crystal, case, theory, remark, phonon thermal conductivity at 300 K with defect-induced force-constant changes but no mass difference [W/m·K]
β-silicon carbide, "substitutional Rh impurity at the C site (RhC), charge state +1, free-carrier scattering neglected, defect concentration 1 × 10²⁰ cm⁻³", HSE06 (partly with r2SCAN force constants) + T-matrix and Boltzmann transport, "the same calculation in r2SCAN missed its lab check on dopants that give free carriers; the defect's scattering is probably a little low; may not be converged in the phonon mesh; from a small supercell, whose images affect the defect strongly", 280